Computed values

| crystal | case | method | remark | result |
|---|---|---|---|---|
| initially bare TiN(100), after adsorbing 22.4 F per nm² | reaction HF(g) → F(surface) + 1/2 H2(g), 0.71 nm² cell | RPBE//r²SCAN+rVV10 | not checked against measurements; a rebuilt layer, which a real surface needn't reach; the slab may be too thin | mean reaction energy (from zero up to this coverage) -0.83 eV |
| freestanding (112)-oriented tetragonal Hf0.5Zr0.5O2 (P42/nmc) thin film with a thickness of 8 cation layers | bare slab with cations ordered in alternating Hf and Zr planes, Miller indices for a 3.6 × 3.6 × 5.2 Å cell | PBEsol on r²SCAN+rVV10 geometries | not checked against measurements | energy of the crystal that it was cut from relative to the bulk monoclinic (P21/c) phase 106.6 meV per cation |